| Formula | Space group | Functional | Remark | Highest-frequency Γ mode without LO–TO splitting [1/cm] |
|---|---|---|---|---|
| Cd2Zn3S2Se3 | Imm2 | Stillinger-Weber (force field) | without LO-TO splitting | 440 |
| TiPtAuCu | I-4m2 | EAM (force field) | without LO-TO splitting | 254 |
| Y3RhPd2InSn2 | Amm2 | DFT-PBEsol | without LO-TO splitting | 187 |
| Mg2Au2Ag3 | C2/m | EAM (force field) | without LO-TO splitting | 307 |
| InAl3N2P2 | P3m1 | DFT-r2SCAN | without LO-TO splitting | 707 |
| BiSb3Te6 | Imm2 | PET-OMAD-S (machine-learned potential) | without LO-TO splitting | 147 |
| Ti6CoS2 | P-62m | DFT-PBEsol | without LO-TO splitting | 356 |
| Mg2SeI2 | P-3m1 | rVV10 | without LO-TO splitting | 296 |